Computed values

We ran r²SCAN on an O vacancy near the interface of monoclinic ZrO2(001) on amorphous SiO2 (0.5 Å into the monoclinic ZrO2 from interface 2, at a site bonded to 1 Si + 2 Zr) (remark: one site in one model; a metastable level in HSE06; a nearby site is lower; a lower state of another sort isn't counted; the same calculation in HSE06 missed its lab check) and found that its thermodynamic transition level ε(+2/+1) referenced to the valence band maximum of monoclinic ZrO2 is 3.86 eV.